* KTiHF6 [P1]: r²SCAN hole mass (at 10° from [111]) 6.9 m_e, hole mass (at 5° from [11−1]) 12 m_e
* K3(B12H12)Cl [R-3m]: r²SCAN hole mass (in the ab plane) 3.1 m_e, hole mass (along c) 6.8 m_e
* C5H9NO2 [#19]: r2SCAN+rVV10 hole mass (along a) 2.0 m_e, hole mass (along b) 12 m_e
* Cs2DyLuS4 [P-3m1]: r2SCAN+rVV10 hole mass (in the ab plane) 0.75 m_e, hole mass (along c) 16 m_e